Simulation summary

We ran PET-OMAD-S (machine-learned potential) on a (0001) slab of trigonal Cu2HfP2 (space group P-3m1) (12.1 Å thick film) and found that its surface energy per unit area is 0.8 J m-2. We ran PBEsol on a (001) slab of rock-salt CdO (7.1 Å thick film) and found that its surface energy per unit area is 0.7 J m-2. When CdO (Fm-3m) is measured, the mean surface energy is 0.5 J/m² (rough surface enthalpy from heat of dissolution of powder, heat of solution calorimetry). We ran LDA on a (11-20) slab of trigonal CdZnTe2 (space group P3m1) (8.8 Å thick film) (remark: doubtful: it includes the strain energy of another functional's geometry) and found that its surface energy per unit area is 0.3 J m-2. When the (10-11) surface of hcp Al (space group P63/mmc) (10.9 Å film) is calculated with MEAM (force field), the surface energy per unit area is 0.7 J m-2. When Al (Fm-3m) is measured, the mean surface energy is 1.14 J/m² (in ultra high vacuum or helium). When the (001) surface of CrB (space group Cmcm) (21.7 Å film) is calculated with CHGNet 0.3.0 (machine-learned potential), the surface energy per unit area is 2.2 J m-2. When a (010) slab of monoclinic Pb6S5Se (space group C2/m) (18.9 Å thick film) is calculated with PBE (remark: doubtful: it includes the strain energy of another functional's geometry), the surface energy per unit area is 0.5 J m-2. When a (110) slab of rock-salt MnO (space group Fm-3m) (7.9 Å thick film) is calculated with MACE-MPA-0 (machine-learned potential) (remark: not the ground state), the surface energy per unit area is 1.3 J m-2. We ran PBE+D3 on a (11-20) slab of rhombohedral Ge5Si3C2 (space group R3m) (7.2 Å thick film) (remark: doubtful: it includes the strain energy of another functional's geometry) and found that its surface energy per unit area is 0.8 J m-2. When the (100) surface of CdHg4Se5 (space group I-4m2) (8.9 Å film) is calculated with r2SCAN+D3(BJ) (remark: doubtful: it includes the strain energy of another functional's geometry), the surface energy per unit area is 0.3 J m-2. We ran AM05 on a (10-10) slab of 2H-AlP (16.8 Å thick film) (remark: doubtful: it includes the strain energy of another functional's geometry) and found that its surface energy per unit area is 0.8 J m-2. We ran PBE on the (110) surface of RbNaTiF6 (space group F-43m) (6.0 Å film) and found that its surface energy per unit area is 0.3 J m-2. We ran RPBE on a (100) slab of orthorhombic PdNiGe2 (space group Pmn21) (5.3 Å thick film) (remark: doubtful: it includes the strain energy of another functional's geometry) and found that its surface energy per unit area is 1.0 J m-2. We ran PBEsol on a (110) slab of cubic InN (5.3 Å thick film) and found that its surface energy per unit area is 1.5 J m-2. When a (100) slab of tetragonal LaNi2P2 (space group I4/mmm) (7.9 Å thick film) is calculated with r2SCAN, the surface energy per unit area is 1.2 J m-2. We ran revPBE on a (111) slab of cubic Au (space group Fm-3m) (11.8 Å thick film) and found that its surface energy per unit area is 0.9 J m-2. In the lab, Au (fcc, Fm-3m) shows a mean surface energy of 1.4 J/m² (solid surface tension). When a (110) slab of zinc-blende ZnSe (14.2 Å thick film) is calculated with PET-OMat-S (machine-learned potential), the surface energy per unit area is 0.3 J m-2. In experiments on it, the surface energy is 0.6 J/m² ((110) face, fracture energy, fracture experiments). We ran LDA on a (100) slab of orthorhombic ZrCoH3 (space group Cmcm) (3.5 Å thick film) (remark: doubtful: it includes the strain energy of another functional's geometry) and found that its surface energy per unit area is 1.9 J m-2. When a (0001) slab of rhombohedral BaPb3 (space group R-3m) (5.7 Å thick film) is calculated with PBE (remark: doubtful: it includes the strain energy of another functional's geometry), the surface energy per unit area is 0.3 J m-2. We ran r2SCAN on a (11-20) slab of trigonal Ti3AlN4 (space group P3m1) (8.0 Å thick film) (remark: doubtful: the cell isn't fully relaxed) and found that its surface energy per unit area is 1.6 J m-2. We ran PET-OMAD-S (machine-learned potential) on a (100) slab of ZrGa2-type TiAl2 (7.9 Å thick film) and found that its surface energy per unit area is 1.8 J m-2. We ran PBEsol on a (110) slab of monoclinic Sb2AsS2 (space group C2/m) (3.7 Å thick film) and found that its surface energy per unit area is 0.4 J m-2. When a (001) slab of cubic RhSn (space group P213) (5.1 Å thick film) is calculated with r2SCAN (remark: doubtful: it includes the strain energy of another functional's geometry), the surface energy per unit area is 1.0 J m-2. We ran SCAN on a (110) slab of tiemannite (HgSe) (8.7 Å thick film) (remark: doubtful: it includes the strain energy of another functional's geometry) and found that its surface energy per unit area is 0.2 J m-2. We ran MEAM (force field) on a (110) slab of tetragonal MnFe2Co (space group P4mm) (5.9 Å thick film) and found that its surface energy per unit area is 2.0 J m-2.